Computed values

Calculations on a Ga atom (bonded to 5 O; 3.38 Å from the defect) at an O vacancy holding two H (charge 0; as two H on metals; the missing O was bonded to 2 In and 1 Zn; nearest metals In at 2.0 Å, In at 2.4 Å, Zn at 3.2 Å, Ga at 3.3 Å and Ga at 3.6 Å) in amorphous-phase InGaZnO4 with DFT-r2SCAN (remark: not checked against measurements; a learned potential made the glass; with the core hole its sign may differ) yield a ΔE_B(Ga 1s, initial state) with respect to the pristine-film Ga average of -0.24 eV and a change in the atom's initial-state Ga 1s binding energy on introducing the defect of 0.01 eV.
Calculations on a vacuum-separated ZrO2 (100) slab containing 8 cation planes and constructed from the tetragonal structure (space group P42/nmc) (indices based on a 3.6 × 3.6 × 5.2 Å unit cell, -1.5% in-plane biaxial strain, no adsorbates) with LDA on r²SCAN+rVV10 geometries (remark: not checked against measurements) yield an energy of the corresponding bulk at the same strain with respect to unstrained monoclinic (P21/c) bulk of 42.3 meV per cation.